First-principles data

With DFT (LDA), we obtain for cubic BaCaNbO$_{6}$Sc in F-43m, No. 216 (remark: doubtful: it includes the strain energy of another functional's geometry) a ΔH$_{mix}$ relative to Ba$_{2}$ScNbO$_{6}$ (Fm-3m) and Ca$_{2}$ScNbO$_{6}$ (Fm-3m) of 9.188 meV atom⁻¹.